Ir(111) surface with a 1/4 ML (2×2) oxygen overlayer in fcc hollow sites, Si atom (in C3H9Si; bonded to 3 C, and to O of the surface) of reacted SiMe3Cl (split into C3H9Si (on O) and Cl (on Ir)), coverage 0.98 per nm² / RPBE ΔSCF on r2SCAN+rVV10 geometries (remark: not checked against measurements; other products may be lower) / Si 2p3/2 core-level shift relative to Si bonded to 3 C and Cl in gas-phase SiMe3Cl (adsorbate-free surface's work function added) -1.13 eV
pristine CoSi$_2$(111) terminated by a complete Si–Co–Si triple layer, Si atom (bonded to 2 H and 2 I) of intact adsorbed SiH2I2, coverage 0.91 per nm² / RPBE ΔSCF on r2SCAN+rVV10 geometries (remark: not checked against measurements; at best metastable, as a reacted form is lower) / work-function-corrected Si 2p3/2 BE shift (adsorbate-free surface Φ added) relative to Si coordinated by 2 H and 2 I in gas-phase SiH$_2$I$_2$ -1.84 eV